The etch step (*N)3Si(NH2) + HCl(g) → (*N)3SiCl + NH3(g) (HCl replacing NH2) on β-Si3N4(10-10) slab capped with 4.5 NH2/nm² and 4.5 NH/nm² (lateral cell size: 1.32 nm²) was studied in HSE06-D3(BJ)//r2SCAN+rVV10 with a CCSD(T) cluster correction (remark: not checked against measurements; a proton is already shared or passed in the adsorbed state), where its adsorption energy ΔE_ads of the unreacted species (more negative = more strongly bound) equals -1.38 eV.
Within RPBE, near-interface oxygen vacancy in a-Al2O3/a-SiO2 (6.1 Å into the amorphous SiO2 from interface 1, total charge 0, reaction: among the atoms of Si-Si + a free H atom, a step that forms Si-H) (remark: one path at one site in one model; a more direct path may be much lower; may include a change elsewhere in the stack; not checked against measurements) is found to have a transition-state energy with respect to the separated neutral site and free H atom of 0.17 eV.
A Ga atom (bonded to 5 O; to 4 O without the defect; 3.95 Å from the defect) at an O vacancy (charge +2; the missing O was bonded to 2 Ga and 2 Zn; nearest metals Ga at 2.1 Å, Ga at 2.3 Å, Zn at 2.4 Å, Zn at 2.7 Å and Ga at 3.6 Å) in amorphous Ga-Zn-O with Ga:Zn = 2:1 was studied in r²SCAN (remark: such values missed their lab check; a learned potential made the glass; the sign means little, as η is near 1), where its nuclear quadrupole coupling constant C_Q of ⁷¹Ga equals 13.8 MHz and its asymmetry parameter η of the electric field gradient tensor equals 0.96.
interstitial O in amorphous In-Ga oxide (In:Ga = 1:5) (at a site where it rests at charge 0 as a peroxide ion, with O bonded to Ga at 1.86 Å, Ga at 2.35 Å, and O bonded to Ga at 2.04 Å, Ga at 2.19 Å, In at 2.32 Å) was studied in HISS (remark: a learned potential made the glass; not checked against measurements, and a related check on crystals missed; a single hole may be bound too weakly; one site in one model; includes a lasting rearrangement of the glass), where its (0/-) charge transition level below the CBM equals 1.35 eV, its (-/2-) charge transition level below the CBM equals 2.33 eV, its (0/-) charge transition level above the VBM equals 2.92 eV and its (-/2-) charge transition level above the VBM equals 1.94 eV.
A surface S atom (bonded to Zn, and to Si of the adsorbate; accepting 2 H bonds from S; 0.2 Å below the adsorbate-free surface's top heavy atom) beside the adsorbed product of the step S-H* + Si2Cl6 → S-Si(SiCl3)Cl2* + HCl (SiCl3 = trichlorosilyl) on zinc-blende ZnS(110) with one H2S per outermost Zn, two thirds intact and one third as SH + H (0.82 nm⁻² coverage) was studied in r2SCAN+rVV10 (remark: the surface is metastable, as it has a lower form; the product may have lower forms), where its S-Zn bond distance equals 2.32 angstrom, its S–Si bond length to the adsorbate equals 2.06 angstrom and its min. accepted H-bond length (H···A, donor S) equals 2.50 angstrom.
Within r²SCAN, interstitial H near the interface of amorphous HfO2 on amorphous Al2O3 (1.0 Å into the amorphous Al2O3 from interface 1, bonded to 1 O at charge +1, bonded to 1 Al + 1 Hf at charge -1) (remark: one site in one model; shallow levels aren't counted) is found to have a lowest-formation-energy charge state with the Fermi level at the valence band edge of amorphous HfO2 of 1 e and a stable defect charge for the Fermi level at the bottom of the conduction band of amorphous HfO2 of -1 e.
The band of the symmetric Si-O stretch of OH bonded to Si (one mode per cell) at the reacting site after the step O-H* + SiMe3Cl → O-SiMe3* + HCl on a-SiO2 surface at a coverage of 4.1 OH/nm² (slab model with a cell area of 1.5 nm²) was studied in GGA-PBEsol (remark: not checked against measurements; one small patch, and a learned potential made the glass; the product may have lower forms), where its IR intensity per cell from the dynamic dipole normal to the surface equals 0.3 km/mol.
Within r²SCAN, an O atom (bonded to 2 Ga and 1 Zn; 2.99 Å from the defect) at an O vacancy holding two H (charge +2; as one H on metal and a hydroxyl; the missing O was bonded to 2 Ga and 1 Zn; nearest metals Ga at 1.7 Å, Ga at 1.9 Å, Zn at 2.3 Å, Zn at 2.7 Å and Ga at 3.4 Å) in amorphous Ga-Zn oxide (Ga:Zn = 1:1) (remark: not checked against measurements; a learned potential made the glass; without the cell's charged background, about 0.2 eV higher per unit of positive charge; with the core hole its sign may differ) is found to have an initial-state O 1s binding energy relative to the average for oxygen in the defect-free film of -0.01 eV and an O 1s BE shift (initial state only, same atom, defective minus pristine) of 0.15 eV.
rocksalt-structured GaN with 16.7% of its cation sites taken by Ca and 16.7% by Sn (cell and ions relaxed to zero stress, single Ga32Ca8Sn8N48 SQS cell) was studied in r2SCAN+rVV10, where its average Bader charge per Ga atom equals 1.63 e, its average Bader charge per Sn atom equals 2.12 e, its average Bader charge per Ca atom equals 1.48 e and its average Bader charge per N atom equals -1.69 e.
Within r²SCAN, a Zn atom (neighbours O at 1.95, 1.97, 1.99 and 2.02 Å; nearest metal Zn at 2.90 Å; 2.44 Å from the defect) at interstitial H (charge +1; as a hydroxyl; nearest metals Zn at 2.4 Å, Zn at 2.6 Å, Zn at 3.1 Å, Ga at 3.1 Å and Zn at 3.1 Å) in amorphous Ga-Zn-O with Ga:Zn = 1:5 (remark: such values missed their lab check; a learned potential made the glass) is found to have an electric quadrupole interaction constant C_Q(⁶⁷Zn) of 17.8 MHz and an asymmetry parameter η of the electric field gradient tensor of 0.67.
Within PBEsol on rescaled r2SCAN geometries, a nitrogen interstitial in Ti5Si3 (pentatitanium trisilicide) in P63/mcm, no. 193 (lowest-energy site, N coordinated by 6 Ti, N from NH3 with H2 released) (remark: not checked against measurements) is found to have a heat of solution without zero-point correction of -2.83 eV and an E_sol incl. r2SCAN ZPE of -3.26 eV.
Within BEEF-vdW on rev-vdW-DF2 geometries, an ordered monolayer of the carboxylic acid C9H18O2 (R-COOH → RCOO* + ½ H2, R = octyl) on adsorbate-free Ti(0001) surface (remark: this kind of calculation missed its lab check; r2SCAN+rVV10's magnetism here may be an artefact; at one density or more, a carboxylate has bent over, and binds through its carbon too; at one density or more, without spin, though the layer may be magnetic) is found to have a most stable coverage by energy per molecule (among 3.85, 4.49 and 5.39) of 3.85 molecules/nm².
Within r²SCAN, cobalt at the coincidence-lattice interface of copper (111) with the oxygen-terminated (0001) face of α-phase Al2O3 (substituting at the Cu site of greatest compression, areal density one solute per 0.72 nm², 13:4 cell matching, rotation angle 13.9°, Al2O3 in-plane strains of -4.2% and -4.2%) (remark: not checked against measurements; an idealized interface, with no sites tried inside the Al2O3; the host has moments that may be an artifact) is found to have a solute segregation energy, referenced to a substitutional site in bulk Cu (negative values favour segregation) of -1.31 eV.
gaseous (CH2SiH2)2 (name: 1,3-disilacyclobutane) was studied in binary-encounter-Bethe (BEB) theory on G0W0 levels//ωB97X-D3(BJ) (remark: not checked against measurements), where its Maxwellian electron-impact ionization rate coefficient at Te = 2 eV equals 3.6e-16 m³/s, its Maxwellian electron-impact ionization rate coefficient at Te = 3 eV equals 3.1e-15 m³/s, its Maxwellian electron-impact ionization rate coefficient at Te = 5 eV equals 2.1e-14 m³/s and its Maxwellian electron-impact ionization rate coefficient at Te = 10 eV equals 1.1e-13 m³/s.
Se-substituted AlSb (F-43m, 3.12% Se occupancy on the Sb site, 5.4×10²⁰ cm⁻³) (periodic doping, neutral charge state, lattice vectors held at pristine r2SCAN+rVV10 values, SOC off) was studied in HSE06 on r2SCAN geometries (remark: not checked against measurements), where its calculated undoped host band gap equals 1.739 eV.
Within PBEsol ΔSCF on r2SCAN+rVV10 geometries, a C atom (bonded to 2 H, O and C) of intact adsorbed BuOH on bare Co(0001) slab (1.19 nm⁻² coverage) (remark: its lab check passed, but had no case like this) is found to have a BE(C 1s) relative to the Fermi edge with single-line experimental calibration of 286.35 eV.